DFT results

Q: What does hybrid DFT (HSE06) give for the (001) surface of BaTeSe₂ in C2/c, No. 15 (3.6 Å film)?
A: The calculated band-gap energy is 1.98 eV.